## ScNiCu (Cmcm), (100) surface, 5.9 Å film
HSE06 results
E_vac − EF: 3.92 eV

## Ta5Mo2, (0001) film, about 13 Å thick ({111} on the underlying cubic axes)
r2SCAN results
E_vac − EF: 3.63 eV

## NiAgCu3 (R3m), (11-20) surface, 5.2 Å film
r2SCAN results
E_vac − EF: 4.29 eV

## Ge3MgSr(001) (Cmcm), 8.1 Å thick film
r2SCAN results
remark: doubtful
E_vac − EF: 3.95 eV

## CoPd2(001) (C2/m), 11.9 Å thick film
PBEsol results
E_vac − EF: 4.89 eV

## NiRu6Ta5(001) (Immm), 6.4 Å thick film
r2SCAN results
E_vac − EF: 4.84 eV

## RuRhCoAl (P3m1), (11-20) surface, 5.4 Å film
r2SCAN+rVV10 results
E_vac − EF: 4.39 eV

## Nb5Ru6Ta(010) (Immm), 10.3 Å thick film
PBEsol results
E_vac − EF: 4.27 eV

## CuGaLaNi(11-20) (R3m), 10.5 Å thick film
r2SCAN results
E_vac − EF: 3.55 eV

## NiPbTh(110) (F-43m), 7.0 Å thick film
HSEsol+SOC results
E_vac − EF: 3.56 eV

## Rh4PdAl5 (P4/mmm), (110) surface, 4.2 Å film
rev-vdW-DF2 results
E_vac − EF: 5.04 eV

## Ru2Co5, (0001) film, about 14 Å thick ({111} on the underlying cubic axes), with Fe for the outermost Ru
HISS results
E_vac − EF: 4.66 eV

## GaNb(001) (I41/amd), 14.8 Å thick film
LDA results
E_vac − EF: 4.11 eV

## YGa3 (R-3m), (0001) surface, 9.2 Å film
PBEsol results
E_vac − EF: 3.94 eV

## CuSb2U(100) (P4/nmm), 8.6 Å thick film
LDA results
E_vac − EF: 4.22 eV

## Ta5W3 (P4/mmm), (110) surface, 11.4 Å film
TASK results
E_vac − EF: 4.61 eV

## Cu2Nb(100) (I4/mmm), 8.1 Å thick film
PBEsol results
E_vac − EF: 4.38 eV

## Mo3Ti4, thin (10-11)-oriented layer, roughly 11 Å in thickness, corresponding to a {433} face of the cubic parent
HSEsol results
E_vac − EF: 3.19 eV

## CuGaNSr(100) (P4/nmm), 11.2 Å thick film
r2SCAN results
E_vac − EF: 2.69 eV

## GeTe4Y5(001) (I4/m), 9.0 Å thick film
r2SCAN results
E_vac − EF: 2.91 eV

## Mg2SrY(110) (P4/mmm), 5.6 Å thick film
PBEsol results
E_vac − EF: 2.82 eV

## IrScY(001) (Pnma), 12.8 Å thick film
vdW-DF-C09 results
E_vac − EF: 2.37 eV

## Ru2W(001) (I41/amd), 11.7 Å thick film
WC results
E_vac − EF: 4.64 eV

## Zr2PdSe6 (C2/m), (001) surface, 10.1 Å film
HSE06 results
remark: doubtful: this k-mesh is coarse for a metal
E_vac − EF: 6.54 eV